Simulation summary

With PBEsol+D3(BJ), we obtain for monoclinic Mg₂SeIBr (C2/m) an energy of mixing from Mg2SeI2 and Mg2SeBr2 in the P-3m1 structure of 0.607 meV/atom.